* non-crystalline HfO₂ with 6.7 surface OH groups per square nanometer, reaction [C8H17O3P]H* + HfCp(NMe2)3 → [C8H17O3P]Hf(C5H5)(NMe2)2* + HNMe2 (HfCp(NMe2)3 = (cyclopentadienyl)tris(dimethylamido)hafnium) at a full inhibitor layer of octylphosphonic acid (bound by OctPO3H2 + OH* → PC8H17O3* + H* + H2O; 5.0 per nm²), supercell area of 1.19 nm²: r²SCAN+rVV10 (remark: not checked against measurements; from a constrained structure, not a true saddle; one patch of a glass that a learned potential made; the reference layer relaxed to a lower form) apparent activation energy relative to the separated reactants 6.97 eV, E_TS − E_IS, with the adsorbed state as initial state (IS) 7.60 eV
* clean copper (111) surface, reaction Ir(MeCp)(chd) → Ir(chd)* + MeCp* (Ir(MeCp)(chd) = (1,3-cyclohexadiene)(methylcyclopentadienyl)iridium) at a full inhibitor layer of aniline (bound by aniline → C6H6N* + ½ H2; 5.4 per nm²), supercell area of 1.48 nm²: rev-vdW-DF2//r²SCAN+rVV10 (remark: not checked against measurements; a surface atom is drawn up, over an unknown barrier; from a constrained structure, not a true saddle) apparent activation energy relative to the separated reactants 3.09 eV, E_TS − E_IS, with the adsorbed state as initial state (IS) 3.54 eV, TS energy on the inhibited surface relative to that on the uninhibited surface, each at its best site 2.83 eV
* pristine (100) surface of TiN, reaction [C6H5N]H* + Mn(iPr-amd)2 → [C6H5N]Mn(iPr-amd)* + HiPr-amd (Mn(iPr-amd)2 = bis(N,N'-diisopropylacetamidinato)manganese) at a full inhibitor layer of aniline (bound by aniline → C6H6N* + ½ H2; 4.5 per nm²), less one molecule per cell,, supercell area of 1.78 nm²: r²SCAN+rVV10 (remark: not checked against measurements; a higher saddle may lie on the way; an unconfirmed saddle) apparent activation energy relative to the separated reactants 1.85 eV, E_TS − E_IS, with the adsorbed state as initial state (IS) 2.77 eV
* clean ruthenium (0001) surface, reaction HfCp2Me2 → C12H15Hf* + H* (by C-H scission; HfCp2Me2 = bis(cyclopentadienyl)dimethylhafnium) at a full inhibitor layer of acetylacetone (enol) (bound by Hacac → C5H7O2* + ½ H2; 2.5 per nm²), supercell area of 1.57 nm²: rev-vdW-DF2//r²SCAN+rVV10 (remark: not checked against measurements; the inhibitors move aside, over an unknown barrier) apparent activation energy relative to the separated reactants 0.88 eV, E_TS − E_IS, with the adsorbed state as initial state (IS) 1.68 eV, TS energy on the inhibited surface relative to that on the uninhibited surface, each at its best site 1.91 eV, energy change of reaction from isolated reactants to adsorbed products 0.32 eV
* amorphous Al2O3 with 7.2 F per nm², reaction Mo(PhEt)2 → Mo(PhEt)* + PhEt (Mo(PhEt)2 = bis(ethylbenzene)molybdenum), 2.22 nm² cell: HSE06-D3(BJ)//r²SCAN+rVV10 (remark: r2SCAN+rVV10 missed its lab check on barriers; a higher saddle may lie on the way; a lower path may exist; a structure isn't fully relaxed; its electronic state is in doubt; one patch of a glass that a learned potential made; the saddle covers only part of the step; the slab has a lower form) apparent activation energy relative to the separated reactants 1.14 eV
* clean tungsten (110) surface, reaction WF6 → WF5* + F* at a full inhibitor layer of acetic acid (bound by AcOH → C2H3O2* + ½ H2; 7.4 per nm²), supercell area of 1.48 nm²: rev-vdW-DF2//r²SCAN+rVV10 (remark: not checked against measurements; from a constrained structure, not a true saddle; the inhibitors move aside, over an unknown barrier; the top may be a constrained point on the way into the layer) apparent activation energy relative to the separated reactants 2.33 eV, TS energy on the inhibited surface relative to that on the uninhibited surface, each at its best site 3.91 eV
* amorphous SiO2 with 4.1 OH per nm², reaction CCTBA → Co2(CO)5(C6H10)* + CO (CCTBA = dicobalt hexacarbonyl tert-butylacetylene) at a full inhibitor layer of (dimethylamino)trimethylsilane (bound by SiMe3(NMe2) + H* → SiC3H9* + C2H7N; 2.8 per nm²), less one molecule per cell,, 1.45 nm² cell: ωB97M-V//r²SCAN+rVV10 (remark: not checked against measurements; from a constrained structure, not a true saddle; its electronic state is in doubt; one patch of a glass that a learned potential made; the slab has a lower form) apparent activation energy relative to the separated reactants 0.41 eV, E_TS − E_IS, with the adsorbed state as initial state (IS) 1.35 eV, TS energy on the inhibited surface relative to that on the uninhibited surface, each at its best site 0.09 eV